Computed values

r2SCAN meta-GGA predicts that ScPtAg2 (P4/mmm) has a density of 10.86 g/cm³, a mean distance to the nearest neighbour of 2.768 Å, a lattice constant a of 3.914 Å, a lattice constant c of 4.547 Å and a mean distance from the Ag site to its 12 nearest neighbours of 2.923 Å.

HSE06 hybrid DFT gives ScCr2AlO6 (R3) an elastic constant C44 of 134.1 GPa, a largest spin moment on one atom of 2.624 μB, a Poisson's ratio (Hill average) of 0.277, a longitudinal speed of sound in a polycrystal of 9.226 km/s, a transverse speed of sound in a polycrystal of 5.126 km/s and an elastic Debye temperature of 793.8 K.

DFT (PBEsol) gives ordered Hg₀.₅Zn₀.₅S₀.₅Se₀.₅ (P3m1) a volume of 23.9 Å³/atom.

BEEF-vdW gives LaInBi₂ (P6/mmm) (remark: doubtful) a density of states within about 0.4 eV of the Fermi level of 0.306 states/eV per atom.

PET-OMAD-S (machine-learned potential) gives Pt₂Cu₃Ag₂ (R3m) a shear modulus (Hill average) of 58.07 GPa, a Young's modulus (Hill average) of 156.2 GPa, an elastic constant C11 of 280.4 GPa, an elastic constant C12 of 129.0 GPa, an elastic constant C13 of 109.5 GPa and an elastic constant C33 of 254.6 GPa.

DFT-LDA predicts that ScSe3 (Cmcm) (+1.2% uniaxial strain along [010]) has a density of states within about 0.2 eV of the Fermi level of 0.194 states/eV per atom.

SevenNet-l3i5 (machine-learned potential) predicts that silver dithionate (AgSO₃) (C2/m) (remark: doubtful: it includes the strain energy of another functional's geometry) has a formation energy of -0.75 eV/atom.

vdW-DF-cx predicts that LaY2O4 (Cmcm) (on the lattice of LaSc2O4) has a density of states within about 0.4 eV of the Fermi level of 0.189 states/eV per atom.

When BeO (P63mc) is measured, the electronic permittivity is 2.9 (square of refractive index) and the refractive index is 1.679 (long-wavelength limit, n infinity). When BeO (bromellite, P63mc) is measured, the size of the birefringence is 0.015 (at 589 nm). DFT (PBEsol) gives beryllium oxide (BeO) (Fm-3m) a mean electronic relative permittivity of 3.695, a long-wavelength refractive index (mean over directions) of 1.922 and a birefringence (extraordinary less ordinary index) of 0.000.

HSE06 hybrid DFT predicts that inverse perovskite La₃InO (remark: doubtful: it includes the strain energy of another functional's geometry) has a formation energy of -1.55 eV/atom.

r2SCAN meta-GGA predicts that MgCu2TiTe4 (I-42m) has a bulk modulus of 51 GPa.

MACE-MPA-0 (machine-learned potential) predicts that Sr4TiRuO8 (Cmmm) has a volume of 14.1 Å³/atom.

r2SCAN meta-GGA predicts that Mn2CoGe (F-43m) (at 16 GPa) (remark: doubtful) has a volume of 11.0 Å³/atom.

DFT (PBEsol) predicts that Ta2FeIr2CoAl2 (P-4m2) has a formation energy of -0.57 eV/atom.

DFT-LDA gives MnNi₆Ga (P4/mmm) a net magnetic moment of 0.53 μB/atom.

r2SCAN meta-GGA gives Ta₄ZnTlC₂ (P-6m2) a density of 14.01 g/cm³, a mean distance to the nearest neighbour of 2.366 Å, a lattice constant a of 3.152 Å, a lattice constant c of 14.02 Å and a mean distance from the Tl site to its 12 nearest neighbours of 3.100 Å.

PET-MAD-S 1.6 (machine-learned potential) predicts that Sr3Cd2P4 (C2/m) has a shear modulus (Hill average) of 31.16 GPa, a Young's modulus (Hill average) of 77.68 GPa, a Poisson's ratio (Hill average) of 0.247, a longitudinal speed of sound in a polycrystal of 4.515 km/s, a transverse speed of sound in a polycrystal of 2.619 km/s and an elastic Debye temperature of 296.6 K.

rVV10 gives V2MoTe6 (C2/m) (+1.5% uniaxial strain along [100]) a density of states within about 0.2 eV of the Fermi level of 0.447 states/eV per atom, an energy relative to the unstrained cell of 0.426 meV/atom and a uniaxial stress, positive in tension of 0.379 GPa.

SCAN predicts that BaAl₄ (I4/mmm) ((001)-plane biaxial strain: -0.75%) has a volume of 23.2 Å³/atom.

PBEsol+DMFT gives YZr2Co4Zn (R-3m) a largest lasting moment of a d shell in the paramagnet of 0.426 μB, a largest instantaneous moment of a d shell of 1.472 μB and a mass enhancement of the quasiparticles of 1.663.

DFT-LDA gives BaCu2TiS4 (I222) (at 3 GPa) a computed smallest direct gap of 0.480 eV.

DFT-LDA predicts that PbH3Br (Cmc21) (at 2.5 GPa) has a volume of 15.4 Å³/atom.

PET-OMat-S (machine-learned potential) gives Al₅Cd (Pmma) a lowest optical phonon at the zone centre (negative if imaginary) of -25.54 cm⁻¹.

MACE-MPA-0 (machine-learned potential) predicts that KNaNpCl₆ (Cm) has a volume of 34.1 Å³/atom.